Simulation summary

crystal & symmetry & case & method & remark & result & experiment \\
\hline
monoclinic Mn3O6H2 & #12 & - & r²SCAN+U+rVV10 & - & volume per atom 8.8 Å^3/atom & - \\
wulfenite (MoPbO4) & - & - & PBEsol, Reuss's bound at 300 K & - & BR (300 K, PBEsol) 68.5 GPa & bulk modulus 72.4 GPa (wulfenite, single crystal, 298 K, adiabatic) \\
rock-salt PbTe & #225 & - & r2SCAN meta-GGA & - & r2SCAN-calculated ε_inf 23.45 & electronic permittivity 32.8 (low temperature) \\
trigonal Na3AlB2O6 & #164 & - & PBEsol, harmonic & - & PBEsol frequency of the lowest zone-center optical mode (imaginary given as negative) -129 1/cm; highest Γ-point phonon frequency without LO-TO splitting (PBEsol) 1263 1/cm; PBEsol frequency of the softest cell-doubling mode (negative values denote imaginary modes) -125 1/cm; largest imaginary phonon frequency from PBEsol (shown as negative, 0 if none) -129 1/cm; upper edge of the PBEsol phonon spectrum 1405 1/cm & - \\
triclinic Au2O5P & #2 & - & r²SCAN+rVV10 & - & D_calc 6.63 g/cc; decomposition energy ΔEd (compound minus competing phases) 33 meV per atom; E_coh per atom 4.27 eV atom⁻¹ & - \\
orthorhombic Ni5CaSi3 & #63 & temperature: 300 & PET-MAD, anharmonic (SCPH), static frequency at 300 K, on a structure that the potential relaxed and DFT didn't & - & static-limit frequency of the softest q = 0 optical phonon at 300 K from SCPH with a machine-learned force field 52 1/cm & - \\
trigonal Cu5AgI6 & #156 & - & r²SCAN+rVV10 & - & ΔHf -0.17 eV atom⁻¹ & - \\
tetragonal U2YbON2 & #139 & - & r2SCAN meta-GGA & - & magnetic moment per atom 0.00 Bohr magnetons per atom & - \\
monoclinic In2Li3I5 & #12 & - & r²SCAN+rVV10 & - & magnetic moment per atom 0.00 Bohr magnetons per atom & - \\
orthorhombic TaMnF8 & #65 & - & r²SCAN+U+rVV10 & the magnetic order is undecided & maximum atomic magnetic moment μ_max 3.19 μB; magnetization 0.00 T; magnetic energy difference ΔE = E_other − EFM (lowest-energy other order) 0.0 meV per magnetic atom & - \\
2H-SnS2 & #164 & - & r2SCAN meta-GGA & - & D_calc 4.15 g/cc; decomposition energy ΔEd (compound minus competing phases) -80 meV per atom; E_coh per atom 3.52 eV atom⁻¹ & density 4.5 g/cm³ (288 to 298 K), cohesive energy 3.49 eV per atom (heats of formation) \\
tetragonal ZnCo2Mn2 & #92 & - & r2SCAN meta-GGA & - & volume per atom 12.8 Å^3/atom & - \\